## clean Ge-terminated Si(001)-(2×1), neutral Pb atom on Si's site, 2.36 nm² surface cell
HSE06-D3(BJ)//r²SCAN+rVV10 results
remark: r2SCAN+rVV10 missed its lab check
ΔE$_{seg}$ (L9 → L2), <0 favourable: -0.53 eV
E$_{seg}$, 9th → 3rd layer, between dimer rows (negative if favorable): -0.31 eV
segregation energy from the ninth to the third atomic layer (under a dimer row), negative if favourable: -0.14 eV
segregation energy from layer 9 to layer 4 (between dimer rows), negative if favorable: -0.25 eV
E$_{seg}$(9→4), site below a dimer row, negative = favourable: 0.05 eV
E(layer 6) − E(layer 9): -0.03 eV

## clean Sb-terminated Si(001)-(2×1), neutral Pb atom on Si's site, 2.36 nm² surface cell
r²SCAN+rVV10 results
remark: this method missed its lab check
ΔE$_{seg}$ (L9 → L2), <0 favourable: -0.49 eV
E$_{seg}$, 9th → 3rd layer, between dimer rows (negative if favorable): -0.37 eV
segregation energy from layer 9 to layer 4 (between dimer rows), negative if favorable: -0.27 eV
E$_{seg}$(9→4), site below a dimer row, negative = favourable: 0.15 eV
E(layer 6) − E(layer 9): -0.02 eV